First-principles data

Compound & Space group & Theory & Average frequency weighted by the Ba partial VDOS [1/cm] & Average frequency weighted by the Ge partial VDOS [1/cm] & Average frequency weighted by the Te partial VDOS [1/cm] & Average frequency weighted by the S partial VDOS [1/cm] \\
\hline
Ba2GeTe2S2 & P21/m & r²SCAN+rVV10 & 80 & 197 & 84 & 227 \\